Compound  Space group  System  Theory  Fe self-force constant along the softest principal axis [eV/Å²]  on-site force constant of Fe along the intermediate principal axis [eV/Å²]  Largest eigenvalue of the on-site force-constant matrix of Fe [eV/Å²]
cubic carbon  Fd-3m  interstitial Fe, charge state -2  DFT-r2SCAN  39.5  56.2  81.0